Calculated properties

| compound | symmetry | method | volume [Å3/atom] |
|---|---|---|---|
| rhombohedral intermetallic Zr2Ti3Al | R-3m | GGA-PBEsol | 18 |
| orthorhombic gallium aluminum phosphide (Ga5AlP6) | Pmm2 | SevenNet-l3i5 (machine-learned potential) | 21 |